formula & space group & case & method & result \\
\hline
orthorhombic platinum nickel silicide (PtNiSi$_2$) & Pmn2$_1$ & -1% axial strain in the [100] direction & PET-OMAD-S (machine-learned potential) & volume 13.4 Å³/atom \\
monoclinic TiHfN$_2$O & Cm & applied [100]–[010] shear of +3.38% & MACE-MPA-0 (machine-learned potential) & energy relative to the unstrained cell 4.778 meV/atom; shear stress 4.062 GPa \\
orthorhombic K$_2$GeAs$_2$ & Ibam & - & HSE06@PBE & computed smallest direct gap 1.579 eV \\
hexagonal beryllium tantalum vanadium phosphide (Be$_2$TaVP$_2$) & P$\bar{6}$m2 & - & GGA-PBEsol & computed band gap 0.00 eV \\